Simulation summary

B12 Ba7 Ir12 (R3̄m, rhombohedral) by r2SCAN → ε2 at 0.5 eV excluding the intraband (Drude) term 26, ε2 at 0.75 eV excluding the intraband (Drude) term 17, ε2 at 1 eV excluding the intraband (Drude) term 9.8, ε2 at 1.25 eV excluding the intraband (Drude) term 7.8, ε2 at 1.5 eV excluding the intraband (Drude) term 11, ε2 at 2 eV excluding the intraband (Drude) term 13
La4 Ni3 Sb8 (P4̄m2, tetragonal) by r2SCAN+rVV10 → average imaginary part of the interband relative permittivity (800–2500 nm) 30
Mn1 Nb3 Ta4 (P4/mmm, tetragonal) by r2SCAN → Ta 5d PDOS at EF (states/eV/Ta atom) 0.82, Nb 4d PDOS at EF (states/eV/Nb atom) 1.06, Mn 3d PDOS at EF (states/eV/Mn atom) 0.62
Pd2 Se3 (Cmcm, orthorhombic) by r2SCAN+rVV10 → mean Pd Bader volume 18.5 Å^3, mean Se Bader volume 25.6 Å^3